DFT results

r2SCAN meta-GGA gives ErAuIn intermetallic [No. 189] an Er d DOS at EF of 0.42 per eV per Er atom.